DFT results

| Formula | Case | Method | Remark | σ_xx of the identically strained bulk (x ∥ 5.17 Å in-plane lattice vector, tensile > 0) [GPa] | in-plane stress σ orthogonal to the 5.17 Å cell vector (bulk reference at the same strain, + tensile, − compressive) [GPa] | abs(σ_xy) of the bulk at equal strain (x ∥ 5.17 Å cell edge, xy = film plane) [GPa] | σ_surf along the 5.17 Å cell vector (tension-positive convention) [N/m] | Surface stress in the in-plane direction orthogonal to the 5.17 Å edge of the surface cell (positive values tensile) [N/m] | Unsigned shear surface stress along the cell's 5.17 Å side [N/m] |
|---|---|---|---|---|---|---|---|---|---|
| freestanding (101)-oriented HfO2 thin film 8 cation layers thick, cut from the ferroelectric orthorhombic Pca2_1 phase | polar c axis, +3% in-plane biaxial strain, 1 OH⁻ on the P+ face and 1 H⁺ on the P− face per 39 Å² | r2SCAN+rVV10 | not checked against measurements | 12.45 | 8.34 | 0.04 | -2.51 | 2.44 | 0.59 |